Calculated properties

Bi₂Mn₂Ba in P2₁/m, no. 11 by hybrid DFT (HSE06) (remark: not the ground state; doubtful: it relaxed to a cell whose proportions differ from the given one's by over 8%) -> calculated energy band gap 0.00 eV
AlNiS₂(110) slab in I4̄2d, no. 122, 3.7 Å slab by hybrid DFT (HSE06) -> calculated energy band gap 2.98 eV